Q: What does DFT-r2SCAN give for Sc6Mg5Ag (#65)?
A: The imaginary part of the interband dielectric function at 3 eV is 6.5 and the imaginary part of the interband dielectric function at 5 eV is 6.2.